1. orthorhombic TaGe in No. 71: MVS density of states within about 0.2 eV of the Fermi energy 0.198 states/eV per atom, mean Fermi velocity ⟨v$_F$⟩ 4.602 10⁵ m/s
2. tetragonal GaSb in No. 119: WC density of states within about 0.2 eV of the Fermi energy 0.383 states/eV per atom, mean Fermi velocity ⟨v$_F$⟩ 12.21 10⁵ m/s
3. tetragonal WPd$_8$ in No. 139, [100], [001] shear strain component = +3.6%: MS1 density of states within about 0.2 eV of the Fermi energy 0.789 states/eV per atom
4. RuCu2Pt2Pd4 in Imm2: mBEEF density of states within about 0.2 eV of the Fermi energy 0.759 states/eV per atom, degree of spin polarisation around E$_F$ 6.16 %, highest spin moment of any atom 1.993 Bohr magnetons